Calculations on monoclinic Ag2CdGeSe2Te2 (space group C2, monoclinic) (+1.5% (100) biaxial strain, out-of-plane dimension fixed) with HSE12 yield a calculated smallest direct gap of 0.928 eV.